An In atom (bonded to 6 O; 3.75 Å from the defect) at an O vacancy holding one H (charge +1; as H on metal; the missing O was bonded to 2 In and 1 Zn; nearest metals Zn at 1.8 Å, In at 2.1 Å, In at 2.6 Å, In at 3.7 Å and Zn at 3.8 Å) in amorphous In-Zn oxide (In:Zn = 2:1) was studied in HSE06 on r²SCAN geometries (remark: such values missed their lab check, which had only other elements; a learned potential made the glass; includes a lasting rearrangement of the glass; the sign means little, as η is near 1), where its C_Q (e²qQ/h) of ¹¹⁵In equals 323 MHz. An In atom (bonded to 5 O; to 6 O without the defect; 2.58 Å from the defect) at an O vacancy holding one H (charge +1; as H on metal; the missing O was bonded to 4 In; nearest metals In at 2.2 Å, In at 2.2 Å, In at 2.4 Å, In at 2.6 Å and In at 3.6 Å) in non-crystalline In-Ga oxide of metal composition In:Ga = 2:1 was studied in r²SCAN (remark: such values missed their lab check, which had only other elements; a learned potential made the glass), where its C_Q (e²qQ/h) of ¹¹⁵In equals -250 MHz and its electric field gradient asymmetry parameter equals 0.67. An In atom (neighbours O at 2.15, 2.17, 2.19, 2.26 and 2.42 Å; H at 1.86 Å; nearest metal In at 3.28 Å; 1.86 Å from the defect) at interstitial H (charge -1; as H on metal; nearest metals In at 1.9 Å, In at 2.0 Å, Zn at 2.7 Å, In at 2.9 Å and In at 3.5 Å) in amorphous In-Zn oxide (In:Zn = 5:1) was studied in HSE06 on r²SCAN geometries (remark: such values missed their lab check, which had only other elements; a learned potential made the glass; usually not the lowest form at this charge; includes a lasting rearrangement of the glass), where its C_Q (e²qQ/h) of ¹¹⁵In equals 248 MHz and its electric field gradient asymmetry parameter equals 0.51.